DFT results

the reaction SiFCH3* → CH3* + SiF* on Si/Ti-terminated Ti5Si3(0001) was studied in harmonic transition-state theory on rev-vdW-DF2 (remark: this method missed its lab check on barriers; the program warned about an electronic state), where its log10 of the forward rate constant in s⁻¹ (200 °C) equals -0.8, its log10 of the forward rate constant in s⁻¹ (300 °C) equals 1.8, its log10 of the forward rate constant in s⁻¹ (400 °C) equals 3.7 and its log10 of the backward rate constant in s⁻¹ (300 °C, per site at unit coverages) equals -0.6.
Within RPBE//r2SCAN+rVV10, the reaction BCl2* + H* → BCl* + HCl(g) (elimination from an adsorbed fragment; the group's Cl leaves with the other site's H, and its B atom bonds to that site) at neighbouring atoms of two dimers in one row (Ge-BCl2 and Ge-H) on otherwise H-covered Ge(001)-2×1 (2.56 nm² cell) (remark: not checked against measurements) is found to have a reaction energy (to the separated products) of 1.84 eV, a reaction energy (to the adsorbed products, before desorption) of 1.85 eV and a desorption energy of the gaseous product of -0.01 eV.